Calculated properties

When the reaction NH3* → NH2* + H* on Ir(211) precovered with 1.6 (Cp) per nm² (1.82 nm² cell) is calculated with r²SCAN+rVV10//rev-vdW-DF2 (remark: not checked against measurements), the reaction energy (each species adsorbed separately) is -0.78 eV.

We ran ωB97M-V//r²SCAN+rVV10 on the ligand transfer O* + WOF4 → O-WOF3* + F*, which hands F to a top Hf atom (originally bonded to 6 O) on clean m-HfO2(-111) (1.31 nm² supercell) (remark: not checked against measurements; the ligand ends on another atom) and found that its reaction energy (from the separated reactants to the product, at the best site found) is -3.30 eV.

When the reaction Al(dmap)Cl2* → AlCl2* + dmap* on Al/Cu-terminated θ-CuAl2(101) (dmap: 1-dimethylamino-2-propoxide) is calculated with RPBE//rev-vdW-DF2 (remark: this method puts whole depositions too far uphill), the reaction energy (each species adsorbed separately) is 0.62 eV.

We ran optB88-vdW//rev-vdW-DF2 on the cleavage reaction N2H4(a) → 2 NH2(a) on the NH-covered Rh(211) facet (9.4 NH per square nanometre) (supercell area of 1.07 nm²) (remark: not checked against measurements) and found that its reaction energy (each species adsorbed separately) is -1.36 eV.

We ran r²SCAN+rVV10//rev-vdW-DF2 on adsorbed Si3H8 splitting into adsorbed SiH3SiH2 and adsorbed SiH3 on the Si-terminated (110) facet of Mo3Si, precovered with 3.0 CO nm⁻² (supercell area of 1.35 nm²) (remark: not checked against measurements; it may split as it lands; an adsorbate has partly split) and found that its reaction energy (each species adsorbed separately) is -1.27 eV.

When the etch step *Ga + *NH + HCl(g) + H2O(g) → *Ga-Cl + *NH-H + H2O(g) (HCl splitting its H-Cl bond over Ga and NH, with H2O as the proton's relay) on GaN(10-10) passivated with a single NH2 on every outermost Ga and a single H on every outermost N (cell area 0.99 nm²) is calculated with RPBE//r²SCAN+rVV10 (remark: not checked against measurements), the reaction energy (from the separated reactants to the separated products) is 1.58 eV.

We ran rev-vdW-DF2//r²SCAN+rVV10 on the etch step (*Ge)Ge(OH)3 + H2O(g) + NH3(g) → *GeH + Ge(OH)4(g) + NH3(g) (H2O breaking the last Ge-Ge back bond, with NH3 as the proton's relay; once the site has reacted with 2 H2O) on Ge(110) with a single hydrogen atom chemisorbed on each first-layer germanium atom (cell area 1.36 nm²) (remark: not checked against measurements; may include the relief of strain in an etched pit) and found that its reaction energy (from the separated reactants to the separated products) is -0.68 eV, its reaction energy (from the separated reactants to the adsorbed products, before desorption) is -1.24 eV and its desorption energy of both gaseous products is 0.56 eV.

When SiI3N(C(CH3)(NCH(CH3)2))(CH(CH3)2)* → SiI2N(C(CH3)(NCH(CH3)2))(CH(CH3)2)* + I* on the Co/Si-terminated CoSi2(110) surface is calculated with RPBE//rev-vdW-DF2 (remark: not checked against measurements; a lower, chelated state may have been missed), the reaction energy (each species adsorbed separately) is -1.18 eV.